Computed values

| crystal | space group | system | functional | remark | result |
|---|---|---|---|---|---|
| L12 TiPd3 | Pm-3m | (311) surface, 7.0 Å film | DFT-LDA | - | electronic density of states near the Fermi level (within about 0.2 eV) 0.600 states/eV per atom |
| V5S4 | I4/m | Ru(V) (7-fold site), 20% Ru doping | PBEsol+DMFT | - | long-time d-shell moment in the paramagnet (maximum over sites) 0.317 μ_B; max. instantaneous d moment 1.891 μ_B |
| Sr2IrZn(11-20) slab | R3m | 15.1 Å slab | DFT (PBEsol) | - | E_surf 0.78 J/m2 |
| W2TiVO8 | P2/m | neutral v(O) (next to 2 Ti and 1 W), supercell of 24 atoms | OFR2 | not the ground state | electronic density of states near the Fermi level (within about 0.4 eV) 0.444 states/eV per atom; DOS spin polarization near E_F 29.60 %; total spin moment per cell 7.776 μ_B; highest spin moment of any atom 1.953 μ_B |